Calculated properties

WOF₃* → WF₃* + O* on the Si-terminated tetragonal WSi₂(112) surface
functional: rev-vdW-DF2
remark: this method puts whole depositions too far uphill; the surface itself rearranges
ΔE of reaction with adsorbates at infinite separation: 0.64 eV

c-Si, pair made of a N interstitial defect and a C interstitial defect, charge 0, Cs symmetry, local vibrational mode: the 2nd highest of 6, shared by the defect's N and C
functional: r2SCAN meta-GGA
displacement angle θ relative to ⟨111⟩ (defect N): 11 °

NiF₂* ⟶ NiF* + F* at the Ni-terminated (100) facet of δ-phase Ni₂Si (lattice constants b < a < c)
functional: rev-vdW-DF2
remark: this method puts whole depositions too far uphill; a pose with a barely broken bond is lower
ΔE of reaction with adsorbates at infinite separation: -0.61 eV

beta-Si3N4 [P63/m], Ir on Si's site, net spin 1 μB at charge -4 and 0 μB at charge -5
functional: HISS
remark: an unsure charge correction; this method missed its lab check
(5-/4-) CTL above the VBM: 6.16 eV
(5-/4-) CTL below the CBM: 0.47 eV

InGaZnO₄ quenched into the amorphous state at 270 K ps⁻¹, In atom (bonded to 6 O; 3.80 Å from the defect) at an O vacancy (charge 0; the missing O was bonded to 1 In, 2 Ga and 1 Zn; nearest metals In at 1.2 Å, Ga at 1.7 Å, Ga at 2.3 Å, Zn at 2.6 Å and In at 3.6 Å)
functional: LAK on r²SCAN geometries
remark: such values missed their lab check, which had only other elements; a learned potential made the glass
¹¹⁵In quadrupolar coupling constant C_Q: -190 MHz

PtIn₂ [Fm-3m, #225], r2SCAN structure
functional: HSE06 + Boltzmann transport with a constant mean free path
remark: the same calculation in r2SCAN missed its lab check
weak-field ordinary Hall coefficient at 295 K: 0.650 ×10⁻¹⁰ m³/C

Ru(0001): SiH₂OC(CF₃)(CHC(CF₃)(O))* -> SiHOC(CF₃)(CHC(CF₃)(O))* + H*
functional: harmonic transition-state theory on rev-vdW-DF2
remark: this method missed its lab check on barriers
log10 of the site-normalized backward rate constant in s⁻¹ at unit coverages, 300 °C: 12.3

reaction PbI₃(g) + e⁻ → PbI₂⁻(g) + I(g)
functional: r²SCAN-D4//ωB97X-D3(BJ)
remark: not checked against measurements
thermochemical onset at 0 K: -1.23 eV

wurtzite-type AlN with gallium substituted on 8.33% and lanthanum on 8.33% of the cation sites, stress-free, one quasi-random Al40Ga4La4N48 cell
functional: r2SCAN meta-GGA
remark: the same calculation in r2SCAN+rVV10 missed its lab check
squared thickness-mode coupling factor k_t²: 5.9 %

polar orthorhombic Hf₀.₅Zr₀.₅O₂ (space group 29) with a cation-site Ti fraction of 6.25%, (001) film at 0% biaxial strain, one quasi-random Hf15Zr15Ti2O64 cell, single domain, axis 1 the long one and 3 along the polarization as counted from fluorite
functional: r²SCAN+rVV10
remark: not checked against measurements
elastic modulus C11: 347 GPa
elastic modulus C22: 390 GPa
elastic modulus C33: 381 GPa
elastic modulus C23: 120 GPa
elastic modulus C13: 91 GPa
elastic modulus C12: 127 GPa

amorphous 2:1:3 indium-gallium-zinc oxide, In atom (neighbours O at 2.04, 2.09, 2.10, 2.14 and 2.56 Å; nearest metal In at 3.30 Å; 5.32 Å from the defect) at an O vacancy (charge +1; the missing O was bonded to 2 In and 2 Zn; nearest metals In at 1.9 Å, Zn at 2.1 Å, In at 2.4 Å, Zn at 2.5 Å and Zn at 3.5 Å)
functional: LAK on r²SCAN geometries
remark: not checked against measurements; a learned potential made the glass; the isotropic part lacks core polarization; this form is never the stable one in HSE06
¹¹⁵In isotropic hyperfine coupling constant: 38.7 MHz
¹¹⁵In hyperfine coupling tensor principal component (smallest in magnitude): 34.6 MHz
principal hyperfine parameter Aii of ¹¹⁵In (second largest in magnitude): 35.2 MHz
principal value of A(¹¹⁵In) with the largest magnitude: 46.3 MHz

(110) face of GaAs whose topmost Ga atoms each carry one OH and whose topmost As atoms each carry one H, band of the Ga-O stretch of OH bonded to Ga (mixed with the motion of the slab's own bonds; 6 modes per cell), 1.4 nm² cell
functional: rev-vdW-DF2
mean bond length ⟨r⟩ of the stretching bonds: 1.837 Å

Cu3Al [Pmmn], Cu vacancy, site of multiplicity 2 and symmetry mm2, with the a axis shorter than b
functional: PBEsol + dilute-defect thermodynamics with r²SCAN vibrations
remark: the same calculation in r2SCAN missed its lab check on diffusion in compounds
log10 ceq (per lattice site) at 400 °C, stoichiometric composition: -8.0
log10 of the equilibrium defect concentration per lattice site at 400 °C with 0.2 at.% excess Al: -7.9
log10 of the equilibrium defect concentration per lattice site at 400 °C with 0.2 at.% excess Cu: -8.1

3C-GaP, C-on-P substitution, charge -1
functional: DFT (PBEsol)
direction-independent on-site spring constant k of carbon: 15.2 eV/Å²

reaction Mo(acac)3* + H* → Mo(acac)2* + Hacac* on Mo(110), Hacac: acetylacetone (enol), acac: acetylacetonate
functional: RPBE//rev-vdW-DF2
remark: this method puts whole depositions too far uphill
ΔE of reaction with adsorbates at infinite separation: 0.76 eV

model SiOCH: methylated a-SiO₂, 2.8 Si-CH₃ nm⁻², 1.4 OH nm⁻², reaction OH* + MeSO3H → O3SMe* + H2O (MeSO3H = methanesulfonic acid), 1.45 nm² cell, gas at 10 Pa
functional: transition-state theory on HSE06-D3(BJ)//r²SCAN+rVV10
remark: not checked against measurements; one patch of a glass that a learned potential made; the slab may have a lower form
Ea,des of the gaseous product at 250 °C (Arrhenius): 0.28 eV
log10 of the desorption rate constant of the gaseous product in s⁻¹ at 250 °C: 11.5

amorphous 5:1:6 indium-gallium-zinc oxide, O atom (neighbours Ga at 1.88 Å (which has 4 O), Zn at 2.00 Å (4 O), Zn at 2.01 Å (4 O), Zn at 2.18 Å (4 O)), defect-free, quenched sample 1, 1 eV broadening, energy scale calibrated to ZnO's measured peak
functional: r²SCAN with half a core hole
remark: such values missed their lab check; a learned potential made the glass
oxygen K-edge photoabsorption onset (defined by σ reaching 0.25 Mb): 532.55 eV
normalized first moment of the O K-edge XAS spectrum over 528–548 eV: 538.80 eV
X-ray absorption peak energy Ep (O K edge, 1st of 3 peaks): 534.9 eV
O K-edge XAS peak position (peak 2 of 3): 537.6 eV
energy of the 3rd of 3 absorption maxima at the oxygen K edge: 546.4 eV

amorphous 3:2:1 indium-gallium-zinc oxide, In atom (bonded to 5 O; to 6 O without the defect; 3.15 Å from the defect) at an O vacancy holding two H (charge +2; as one H on metal and a hydroxyl; the missing O was bonded to 2 In, 1 Ga and 1 Zn; nearest metals Ga at 1.9 Å, Zn at 2.4 Å, In at 2.7 Å, In at 3.0 Å and In at 3.7 Å)
functional: HSE06 on r²SCAN geometries
remark: such values missed their lab check, which had only other elements; a learned potential made the glass
¹¹⁵In quadrupolar coupling constant C_Q: 239 MHz

reaction Mo(N(CH3)2)2(NH2)* → Mo(HN(CH3)2)(N(CH3)2)(NH)* on Mo/N-terminated β-Mo2N(001)
functional: rev-vdW-DF2
remark: this method missed its lab check
ETS − EIS, with the adsorbed reactant as initial state: 1.12 eV

gaseous Mo(CO)(PMe3)⁻, doublet, anion of: carbonyl(trimethylphosphine)molybdenum
functional: PBE0-D3(BJ)//ωB97X-D3(BJ)
remark: a ground state's spin is unsure
electronic energy difference E(quartet) − E(doublet): -0.01 eV

gold adatom on copper (100)
functional: transition-state theory on PBEsol with r²SCAN+rVV10's prefactor
remark: the same calculation in r2SCAN+rVV10 missed its lab check on barriers
Γ_hop per path in the easiest direction at 25 °C: 82 s⁻¹
Γ_hop per path in the easiest direction at 100 °C: 10000 s⁻¹
Γ_hop per path in the easiest direction at 250 °C: 2.4e+06 s⁻¹
Γ_hop per path in the easiest direction at 400 °C: 5.1e+07 s⁻¹

gaseous BrF, name: bromine monofluoride
functional: ωB97X-D3(BJ)
internuclear separation R(Br–F): 1.756 Å

gaseous TaF4Cl, name: chlorotetrafluorotantalum
functional: ωB97X-D3(BJ)
zero-point energy EZP: 0.280 eV
minimum harmonic frequency ω_min: 81 cm⁻¹
highest harmonic vibrational frequency: 731 cm⁻¹

loss of Br⁻ from SiF₂Br₂ on gas-phase electron attachment to leave neutral SiF₂Br
functional: PBE0-D3(BJ)//ωB97X-D3(BJ)
remark: not checked against measurements
thermochemical onset at 0 K: 0.74 eV

a-Al₂O₃ with an OH site density of 7.2 sites/nm², isopropoxodimethylaluminium adsorbed, 1.11 nm² cell, gas at 10 Pa
functional: transition-state theory on ωB97M-V//r²SCAN+rVV10
remark: not checked against measurements; includes a surface proton's move; one patch of a glass that a learned potential made; the slab has a lower form
log10 θeq of the intact molecule at 250 °C, neglecting reactions: 0.0

(001) SnF₄, reaction Sn(acac)2* + 2 F* → Sn vacancy + SnF2(acac)2(g) at a top Sn atom (originally bonded to 6 F), 1.65 nm² cell
functional: RPBE//r²SCAN+rVV10
remark: not checked against measurements
energy required for desorption of the etch product: 0.81 eV

CaIrIn4 [Pmma], r2SCAN structure, axes b < c < a
functional: r²SCAN + Boltzmann transport with a constant mean free path
remark: not checked against measurements
orbital contribution to the transverse MR ratio (3-axis avg., B·λ = 100 T·nm): 1.3 %
orbital contribution to the transverse MR ratio (3-axis avg., B·λ = 1000 T·nm): 42 %
orbital LMR at B × MFP = 100 T nm (mean of three axes): 0.44 %
orbital LMR at B × MFP = 1000 T nm (mean of three axes): 8.4 %

T-phase (P42/nmc) Hf₀.₅Zr₀.₅O₂ (001) film with 6 layers of metal ions and vacuum on both sides, indexed on a 3.6 × 3.6 × 5.2 Å cell, Hf and Zr in alternate planes, with 1 × (O added as a peroxide) on each face per 26 Å² cell
functional: HSE06 on r²SCAN+rVV10 geometries
remark: not checked against measurements; the k-mesh can miss a band edge
ionization energy averaged over both surfaces: 8.25 eV
electron affinity χ (two-surface average): 2.92 eV
calculated energy band gap (counting any surface states): 5.34 eV

dissociative (e,2e) ionization of gas-phase Si(NCO) to Si⁺ and neutral NCO
functional: B2GP-PLYP-D3(BJ)//ωB97X-D3(BJ)
remark: not checked against measurements
thermochemical onset at 0 K: 12.76 eV

adsorbed NiCl on NiAl(110) (mixed Al/Ni termination, AlCl precoverage 7.5 nm⁻²), 0.94 nm² cell
functional: optB88-vdW//rev-vdW-DF2
remark: the same calculation in rev-vdW-DF2 missed its lab check on clean surfaces; the layer rearranges into a higher form than its reference, and a lower one may exist
E_form (ref. Ni(s), HCl(g), H₂(g)): 0.04 eV
change in adsorbate binding energy from the clean surface (positive = weakened, negative = strengthened): 0.63 eV

tetragonal (P42/nmc) HfO2 with Si on 12.5% of the cation sites, with the dopants filling adjacent cation planes in turn, normal to the polar phase's b axis, stress-free, Hf28Si4O64 cell
functional: DFT-LDA
remark: not checked against measurements
average ion-clamped dielectric constant ε∞: 5.03

RuO₄ + HCHO → RuO₂(HCOO)(OH) (addition, gas phase)
functional: ωB97X-D3(BJ)
Hirshfeld atomic charge on ruthenium in reactant 1: 1.07 e
length of the hydrogen–carbon bond that reacts in the second reactant: 1.12 Å
Mayer bond order of the reacting H-C bond in the second reactant: 0.94